Calculated properties

Crystal  Space group  Case  Functional  Remark  Seebeck coefficient α for a doping density of 1e+18/cm³ at 900 K [uV/K]  Seebeck coefficient α for a doping density of 1e+19/cm³ at 900 K [uV/K]  Seebeck coefficient α for a doping density of 1e+20/cm³ at 900 K [uV/K]  Seebeck coefficient α for a doping density of 1e+21/cm³ at 900 K [uV/K]
monoclinic Cs2SnSe3  C2/m, monoclinic  free carriers (electrons)  r2SCAN + spin-orbit coupling  -  -724  -526  -328  -134
KAl(BH4)4  Fddd  holes  r2SCAN + spin-orbit coupling  -  824  626  428  232
trigonal Sm2O2Se  P-3m1, trigonal  free holes  HSE06  -  700  502  305  119
rhombohedral P2TeSe6  R3, rhombohedral  free holes  HSE06 + spin-orbit coupling  -  745  548  350  154
triclinic Ba3Si2B6O16  P-1, triclinic  free holes  r2SCAN + spin-orbit coupling  The holes are so heavy that they may hop rather than move in bands, which the calculation assumes  828  630  431  229
orthorhombic Cs2PbO3  Cmcm, orthorhombic  free carriers (electrons)  HSE06 + spin-orbit coupling  -  -549  -353  -171  -57
orthorhombic Sr2VN3  Cmce, orthorhombic  free carriers (electrons)  HSE06 + spin-orbit coupling  -  -650  -452  -259  -94
beta-Y2Si2O7  C2/m  holes  r2SCAN + spin-orbit coupling  -  844  646  448  253